Simulation summary

tetragonal tungsten bronze K2LaNb5O15 in P4/mbm, biaxially strained by -1.2% in the (001) plane / GW (G₀W₀@r2SCAN) / calculated smallest valence-to-conduction band gap at the same k-point 3.603 eV
CrN2W in Pmm2, biaxially strained by +0.8% in the (001) plane / PBEsol / volume 9.1 Å3/atom
CrMn3Si4Y2 in P-4m2 / PBEsol / density ρ 5.529 g/cc / average nearest-neighbor distance 2.473 angstrom / a-axis lattice constant 3.846 angstrom / lattice parameter c 10.30 angstrom / average Cr-site bond length (4 nearest neighbors) 2.356 angstrom
AuCrPPt4 in P4/mmm, fixed CrPt4CoP cell / BEEF-vdW / magnetic moment 0.55 μ_B/atom